Within DD-PBE0 on HSE06 geometries, a substitutional Li dopant in C (Fd-3m) (charge -1, spin 1, about Cs symmetry, nucleus: C with 4 C at 1.53 to 1.55 Å, 2.38 Å from the atom with the most spin, mean of 2 alike) is found to have a ¹³C Fermi contact term a of 12.9 MHz, a dipolar ¹³C hyperfine coupling constant T (A∥ = a_iso + 2T) of 2.28 MHz and a net spin within the atom's Voronoi cell of 0.033 electrons.
Within DFT-HSE06, Ca incorporated on the Si sublattice in 4H-CSi (4H polytype, charge -1, spin 1/2, on the quasi-cubic site of Si, about Cs symmetry, nucleus: C with 3 Si at 1.80 to 1.81 Å and 1 Ca at 2.23 Å, 3.76 Å from the atom with the most spin, mean of 2 alike) is found to have a ¹³C Fermi contact term a of 3.06 MHz, a dipolar ¹³C hyperfine coupling constant T (A∥ = a_iso + 2T) of 3.82 MHz, a net spin within the atom's Voronoi cell of 0.036 electrons, a s-orbital spin population in the atom's PAW sphere of 0.001 electrons and a p contribution to the site's PAW-sphere spin magnetisation of 0.020 electrons.